Computed values

LiRuN (P6_3mc), +1.6% biaxial strain in the (0001) plane
functional: SevenNet-0 (machine-learned potential)
energy relative to the unstrained cell: 2.022 meV/atom
mean in-plane stress, positive in tension: 1.653 GPa

Al6Se5S, sheet, +0.5% biaxial strain in its plane
functional: PBEsol
energy relative to the unstrained cell: 0.290 meV/atom
mean in-plane stress, positive in tension: 0.473 N/m

WGa2B2 (Imm2), -0.8% biaxial strain in the (100) plane
functional: PBE
energy relative to the unstrained cell: 1.814 meV/atom
mean in-plane stress, positive in tension: -2.785 GPa

Mg3CTe (Pm-3m), +1.6% biaxial strain in the (001) plane, other dimensions held
functional: PBE
energy relative to the unstrained cell: 3.899 meV/atom
mean in-plane stress, positive in tension: 2.398 GPa

LaYAl2O6 (I-42m), +2.4% uniaxial strain along [110]
functional: SevenNet-0 (machine-learned potential)
energy relative to the unstrained cell: 3.937 meV/atom
uniaxial stress, positive in tension: 4.784 GPa

Sn4S5Se3 (Cm), -2.4% biaxial strain in the (001) plane
functional: SevenNet-0 (machine-learned potential)
energy relative to the unstrained cell: 6.576 meV/atom
mean in-plane stress, positive in tension: -1.798 GPa

Sn2Ge3SSe4 (Cm), -0.5% biaxial strain in the (001) plane
functional: r2SCAN
energy relative to the unstrained cell: 0.450 meV/atom
mean in-plane stress, positive in tension: -0.525 GPa

In2GaN3 (P3m1), -3% biaxial strain in the (0001) plane
functional: PBEsol
energy relative to the unstrained cell: 23.36 meV/atom
mean in-plane stress, positive in tension: -9.086 GPa